Simulation summary

[PBEsol on HSE06 geometries] monoclinic HfO2 in P21/c, Ba on Hf's site next to interstitial Cu, charge +1, spin 1, about C1 symmetry: net spin on all the Ba atoms = 0.03 electrons, net spin on all the Cu atoms = 0.50 electrons, net spin on all the Hf atoms = -0.01 electrons, net spin on all the O atoms = 1.48 electrons